First-principles data

compound, space group, case, functional, result
Al4PtNi, P4/mmm, -, SevenNet-0 (machine-learned potential), highest zone-centre vibration of the computed cell 314.4 cm⁻¹; energy of mixing from PtAl2 and NiAl2 in the Fm-3m structure 26.50 meV/atom
ZrAg2KCsS4, P2, -, r²SCAN, highest zone-centre vibration of the computed cell 371.2 cm⁻¹; energy of mixing from K2Ag2ZrS4 and Cs2Ag2ZrS4 in the C222 structure 3.206 meV/atom
Mg2K2AsP, P4mm, superlattice with 1/1 periodicity, r²SCAN, highest zone-centre vibration of the computed cell 328.4 cm⁻¹
MoWO6, Pma2, -, HISS, highest zone-centre vibration of the computed cell 1105 cm⁻¹